Calculated properties

Q: What does HSE06 give for AgYNa2Br6 (R3)?
A: The bulk modulus is 12 GPa.

Q: What does PBEsol give for GaMo2C MAX phase (-1% uniaxial deformation along [1-100])?
A: The lowest zone-centre optic mode frequency (negative when imaginary) is 80.12 cm-1.

Task: estimate the MS-B86bl result for AlZnAuTi (Pmmm) (remark: doubtful: it includes the strain energy of another functional's geometry).
Answer: formation energy -0.46 eV atom⁻¹

Task: estimate the PET-MAD-S 1.6 (machine-learned potential) result for Al2GaBN4 (I-4) (biaxially strained by -3% in the (001) plane).
Answer: E(ε) − E(0) 20.52 meV per atom and average in-plane stress (σxx + σyy)/2 (tensile > 0) -12.30 GPa

Task: estimate the r2SCAN result for Ba4SSe3 (R-3m).
Answer: lowest zone-centre optic mode frequency (negative when imaginary) 49.16 cm-1, orientation-averaged phonon thermal conductivity at 300 K 4.802 W/(m·K), κL (⊥ c, 300 K) 4.858 W/(m·K), κL along the c axis at 300 K 4.690 W/(m·K) and mean κ_lat of the monoisotopic crystal at T = 300 K 4.868 W/(m·K)

Task: estimate the DD-RSH-CAM result for Cd2BeO3 (Imm2) (biaxially strained by -1.6% in the (001) plane).
Answer: calculated Eg 2.91 eV

Task: estimate the vdW-DF2 result for Mo2SeTe3 (Pm) (-3% uniaxial deformation along [100]).
Answer: volume per atom 28.3 A^3/atom

Task: estimate the PBEsol result for TiNb2WP4 (Pmm2).
Answer: average DOS within approximately ±0.2 eV of the Fermi level 0.287 states/eV per atom, polycrystalline shear modulus in the Voigt-Reuss-Hill approximation 118.2 GPa, VRH-averaged elastic modulus E 296.6 GPa, νH 0.255, longitudinal acoustic velocity (polycrystalline average) 6.922 km s⁻¹ and isotropic aggregate VS 3.972 km s⁻¹

Task: estimate the HSE06 result for Sn2AuCu2 (P3m1) (under an applied pressure of 3 GPa).
Answer: calculated Eg 0.00 eV

Q: What does PET-OMat-S (machine-learned potential) give for GaNiPtSc (P-6m2)?
A: The bulk modulus is 127 GPa.

Task: estimate the r2SCAN result for ZnCdS2 (P-4m2) (uniaxial [001] strain of +1.6%, laterally clamped).
Answer: E(ε) − E(0) 1.390 meV per atom and applied uniaxial stress (σ > 0 for tension) 1.485 GPa

Task: estimate the LDA result for Cd2Ge2AsP3 (C2).
Answer: calculated Eg 0.62 eV